First-principles data

Cd3ZnTe4 in I-42m by DFT-r2SCAN → optical dielectric constant calculated with r2SCAN 7.61
GaSiP in Imm2 by DFT-r2SCAN → optical dielectric constant calculated with r2SCAN 10.73
elpasolite LaNaCs$_2$F$_6$ by DFT-r2SCAN → optical dielectric constant calculated with r2SCAN 2.24
orthorhombic strontium tin oxide in Pnma, No. 62 by DFT-r2SCAN → optical dielectric constant calculated with r2SCAN 3.99